First-principles data

Compound	Space group	System	Theory	Remark	Result
gas-phase abstraction Ir(EtCp)(chd) + CH3 → Ir(cyclo[C(CH2CH2)CHCHCHCH])(chd) + CH4	-	chd: 1,3-cyclohexadiene	r2SCAN-D4//ωB97X-D3(BJ)	the same calculation in ωB97M-V missed its lab check on transition metals' reaction enthalpies	molar reaction enthalpy ΔrH at T = 298 K -18.2 kJ/mol
InGaZnO₄	P2/m	v_Ga-Sn_Ga pair, Ga and Zn ordered in rows, charge -1, spin 1/2, about C1 symmetry	hybrid DFT (HSE06)	this charge is never the stable one	total spin population on the Ga atoms -0.01 electrons; total spin population on the In atoms 0.00 electrons; total spin population on the O atoms 0.99 electrons; total spin population on the Sn atoms 0.00 electrons; total spin population on the Zn atoms 0.02 electrons
gas-phase dissociative ionization e⁻ + AlMeEt → AlEt + CH3⁺ + 2 e⁻	-	-	ωB97M-V//ωB97X-D3(BJ)	not checked against measurements	0 K thermochemical limit for the reaction 11.55 eV
In-Ga-O in the amorphous phase (In:Ga at. ratio 1:1)	-	In atom (bonded to 6 O; 3.15 Å from the defect) at an O vacancy (charge +2; the missing O was bonded to 3 In; nearest metals In at 1.9 Å, In at 2.3 Å, In at 2.4 Å, In at 3.1 Å and Ga at 3.2 Å)	DFT (r2SCAN)	not checked against measurements; a learned potential made the glass; without the cell's charged background, about 0.2 eV higher per unit of positive charge; with the core hole its sign may differ	In 1s binding energy shift in the initial-state approximation, relative to the In mean in the pristine film -0.06 eV; ΔEB(In 1s, initial state) with respect to the same site in the defect-free cell -0.01 eV